First-principles data

hexagonal Hf2Ni3Cu4Cd2Zn (P63mc) by r2SCAN meta-GGA (remark: the magnetic order is undecided) => magnetic moment per atom 0.02 μ_B/atom
monoclinic YbYI5 (P21/c) by r2SCAN+rVV10 => magnetic moment per atom 0.00 μ_B/atom
VCoPd (I4mm) by r2SCAN meta-GGA => magnetic moment per atom 0.18 μ_B/atom
orthorhombic Co3C2 (Immm) by r2SCAN meta-GGA => magnetic moment per atom 0.00 μ_B/atom
Cu4SnO4 (P1) by r2SCAN+rVV10 (remark: the magnetic order is undecided) => magnetic moment per atom 0.00 μ_B/atom
monoclinic InGaSb2 (C2/m) by r2SCAN+rVV10 => magnetic moment per atom 0.00 μ_B/atom
tetragonal CrTeAt (I41md) by r2SCAN+rVV10 => magnetic moment per atom 1.00 μ_B/atom
triclinic In2VAsSe6 (P1) by r2SCAN+rVV10 (remark: the magnetic order is undecided) => magnetic moment per atom 0.11 μ_B/atom